Simulation summary

r²SCAN predicts that Arᵢ in Zn₄SeS₃ [P-43m] (an ordered alloy) has a nearest-neighbour Ar–Zn distance, charge state +2 of 2.65 Å and a nearest-neighbour Ar–Zn distance, charge state 0 of 2.43 Å.